First-principles data

HSE06@PBE run on akimotoite (MgSiO3), uniaxial [0001] strain of +1% finished: computed bandgap energy = 7.9 eV [experiment: unstrained MgSiO3 (enstatite, Pbca): band gap 8.8 eV (300 K, normal-incidence specular reflectance)]
PBE0 run on antifluorite Rb2S finished: computed bandgap energy = 3.8 eV
HSE06@PBE run on monoclinic Ga5P2As2Sb (Cm), (001) plane strained biaxially by +2%, remaining dimensions unchanged finished: computed bandgap energy = 1.0 eV
PBE run on orthorhombic Cr2PI (Pmn21) finished: computed bandgap energy = 0.0 eV